Within r2SCAN+rVV10, the reaction Ru(tmm)(CO)3 → C7H5O3Ru* + H* (by C-H scission; Ru(tmm)(CO)3 = tricarbonyl(trimethylenemethane)ruthenium) at a full inhibitor layer of butanethiol (bound by BuSH → C4H9S* + ½ H2; 5.4 per nm²), less one molecule per cell, on bare Pt(111) surface (simulation cell cross-section 1.67 nm²) (remark: an unconfirmed saddle) is found to have a Bader net atomic charge of the reacting Pt at the saddle point of 0.11 e, a Bader net atomic charge of the reacting C at the saddle point of -0.21 e and a Bader net atomic charge of the reacting H at the saddle point of 0.12 e.